Computed values

Formula & Symmetry & System & Method & Calculated minimum direct band gap [eV] & expt. \\
\hline
Ca4ZnO5 & No. 87 & - & HSE06@PBE & 4.622 & - \\
ZnSiN2 & No. 156 & -0.75% isotropic strain within the (0001) plane & HSE06@PBE & 2.296 & - \\
moissanite-6H (SiC) & - & - & DFT-r2SCAN & 3.560 & SiC (cubic, F-43m): smallest direct gap = 6.0 eV (300 K) \\
TiSn2S4Se2 & P3m1 & - & HSEsol & 0.972 & - \\